{"compound": "cubic perovskite CsSrF3", "system": "Ba on the Sr site (Ba(Sr)), 1 out of 8", "method": "PET-OMat-S+D3(BJ) (machine-learned potential)", "substitutional energy [eV]": 0.80}
{"compound": "indium chromium nickel selenide InCr4NiSe8", "space_group": "I-4m2", "system": "As on the Se site (As(Se)) (next to 3 Cr and 1 Ni), 1 out of 16", "method": "PBEsol+DMFT", "largest long-lived d-shell local moment in the paramagnetic state [μ_B]": 3.261, "largest instantaneous d-electron local moment [μ_B]": 3.483}
{"compound": "Ti4N", "space_group": "Cmmm", "system": "As substituting for N, 1 in 6", "method": "HSE06 hybrid DFT", "remark": "doubtful: it includes the strain energy of another functional's geometry", "substitutional energy [eV]": 4.58}
{"compound": "Ge14Sb2Se19", "space_group": "R3", "system": "large pair separation", "method": "rVV10", "minimum distance between the two antimony atoms [angstrom]": 4.955}
{"compound": "Pt-Pd-Au compound PtPd6Au2", "space_group": "C2/m", "system": "(100) slab, 16.7 Å thin film", "method": "r2SCAN meta-GGA", "work function φ [eV]": 5.05}
{"compound": "Gd2CuS2Te2O14", "space_group": "P-1", "system": "neutral O vacancy (V(O)) (site 3 of 7), 42 atoms per supercell", "method": "DFT (PBEsol)", "total magnetization of the cell [μ_B]": 30, "max. atomic spin moment m_s [μ_B]": 6.870}
{"compound": "sodium rhodium sulfide NaRhS2", "space_group": "P-3m1", "system": "(11-20) slab, 10.8 Å thin film", "method": "HSE06 hybrid DFT", "EA [eV]": 4.02}
{"compound": "Ag2Cu2TeO6", "system": "(010)-oriented slab, thickness: approx. 9 Å, indexing: ordered cell", "method": "DFT (PBEsol)", "remark": "not the ground state", "work function φ [eV]": 5.22}
{"compound": "Sr2Cu2CoO2S2", "space_group": "I4/mmm", "system": "Zn on the Cu site (Zn(Cu)), 1 out of 8", "method": "DFT (PBEsol)", "DOS near E_F (about ±0.4 eV) [states/eV per atom]": 0.288, "spin polarisation of the electronic states near the Fermi level [%]": -70.47, "total magnetization of the cell [μ_B]": 7.335, "max. atomic spin moment m_s [μ_B]": 1.631}
{"compound": "TiTaC2", "space_group": "P4mm", "system": "Pb substituting for Ta (site 1 of 3), 1 in 12", "method": "r2SCAN meta-GGA", "lattice parameter along the a axis [angstrom]": 3.135, "cell length c [angstrom]": 13.25, "mean distance between the dopant and its 6 nearest neighbours [angstrom]": 2.310, "relative variation of the volume per atom [%]": 1.771}
{"compound": "Ga4TeSeS2", "space_group": "Pm", "system": "freestanding sheet, thickness of 3 layers", "method": "HSE06+D3", "calculated minimum direct band gap [eV]": 1.878}
{"compound": "hafnium molybdenum germanide Hf4MoGe3", "space_group": "I4/mcm", "method": "r2SCAN meta-GGA", "E_form [eV atom⁻¹]": -0.64}
{"compound": "ZrS3", "system": "Cl substituting for S (3-fold site) in a sheet, 16.7% Cl", "method": "HSE06 hybrid DFT", "calculated ε(lowest unoccupied) − ε(highest occupied) [eV]": 0.000}
{"compound": "H3CdSI3", "space_group": "P1", "method": "HISS", "remark": "doubtful", "directional harmonic mean hole mass ⟨1/m_h*⟩⁻¹ [m0]": 0.888}
{"compound": "VNi5", "space_group": "Cmmm", "method": "PET-OMat-S (machine-learned potential)", "E_form [eV atom⁻¹]": -0.17}
{"compound": "Co-Pd compound Co6Pd", "space_group": "I4/mmm", "method": "MEAM (force field)", "Voigt–Reuss–Hill shear modulus [GPa]": 99.14, "isotropic Young's modulus in the Voigt–Reuss–Hill (VRH) scheme [GPa]": 257.3, "stiffness matrix element C11 [GPa]": 353.9, "stiffness matrix element C12 [GPa]": 127.0, "stiffness matrix element C13 [GPa]": 160.9, "stiffness matrix element C33 [GPa]": 305.4}
{"compound": "titanium gallium fluoride TiGaF5", "space_group": "C2/c", "system": "neutral Ga vacancy (V(Ga)), 28 atoms per supercell", "method": "DD-PBE0", "remark": "doubtful", "calculated largest gap near E_F [eV]": 3.420}
{"compound": "Cr-Fe-Al-Ga compound Cr4Fe8Al3Ga", "space_group": "P-43m", "method": "MACE-MPA-0 (machine-learned potential)", "incompressibility [GPa]": 144}
{"compound": "Au-Ga-Bi compound Au9Ga2Bi", "space_group": "P6/mmm", "method": "DFT (PBEsol)", "DOS near E_F (about ±0.4 eV) [states/eV per atom]": 0.296}
{"compound": "HfZrS3Se", "space_group": "C2/m", "system": "freestanding sheet, thickness of 3 layers", "method": "HSE06+D3", "EA [eV]": 5.14}
{"compound": "HgPo", "space_group": "P3121", "system": "Cd substituting for Hg, 8.33% Cd", "method": "HSE06 hybrid DFT", "lattice parameter along the a axis [angstrom]": 4.769, "cell length c [angstrom]": 10.50, "mean distance between the dopant and its 4 nearest neighbours [angstrom]": 2.977, "relative variation of the volume per atom [%]": -0.067}
{"compound": "Mg3HfTi2N6", "space_group": "C2/m", "system": "Si substituting for N (site 2 of 2), 1 in 18", "method": "r2SCAN meta-GGA", "remark": "doubtful", "substitutional energy [eV]": 7.56}
{"compound": "Ba-Rh-Cu compound BaRhCu2", "space_group": "R3m", "method": "DFT (PBEsol)", "incompressibility [GPa]": 69}
{"compound": "(010) NiSiSe surface", "space_group": "Pca21", "system": "11.4 Å thin film", "method": "HISS", "IP [eV]": 5.79}
{"compound": "InGa3Se3S", "space_group": "Pm", "method": "rVV10", "directional harmonic mean hole mass ⟨1/m_h*⟩⁻¹ [m0]": 0.121, "Voigt–Reuss–Hill shear modulus [GPa]": 16.67, "isotropic Young's modulus in the Voigt–Reuss–Hill (VRH) scheme [GPa]": 42.30, "ν (Hill average)": 0.269}
{"compound": "NbWS3Te", "space_group": "Pm", "system": "neutral W vacancy (V(W)), 36 atoms per supercell", "method": "r2SCAN meta-GGA", "DOS near E_F (about ±0.4 eV) [states/eV per atom]": 0.445}
{"compound": "Co2PtNi", "space_group": "I4/mmm", "system": "neutral Ni-on-Pt antisite, 36-atom cell", "method": "MS-PBEl", "DOS near E_F (about ±0.4 eV) [states/eV per atom]": 0.816, "spin polarisation of the electronic states near the Fermi level [%]": -56.85, "total magnetization of the cell [μ_B]": 43.41, "max. atomic spin moment m_s [μ_B]": 1.980}
{"compound": "Sc-Hf-Co-Zn compound ScHfCoZn", "space_group": "P4mm", "system": "(110) slab, 6.7 Å thin film", "method": "r2SCAN meta-GGA", "work function φ [eV]": 3.96}
{"compound": "Pb7S2Se2Te3", "space_group": "P-1", "system": "neutral Pb on the Se site (Pb(Se)), 28-atom cell, chemical potentials of the pure elements", "method": "HSE06 hybrid DFT", "remark": "doubtful: it includes the strain energy of another functional's geometry", "energy of formation [eV]": 3.02}
{"compound": "calcium mercury bromide CaHgBr2", "space_group": "R-3m", "system": "(11-20) slab, 10.4 Å thin film", "method": "HSE06 hybrid DFT", "specific surface energy [J/m2]": 0.17}
{"compound": "Fe-Ir compound Fe7Ir", "space_group": "I4/mmm", "system": "(100) slab, 4.0 Å thin film", "method": "HSE06 hybrid DFT", "calculated band gap [eV]": 0.00}
{"compound": "Bi2OS2", "space_group": "C2/m", "system": "freestanding sheet, thickness of 2 layers", "method": "TASK", "IP [eV]": 5.37}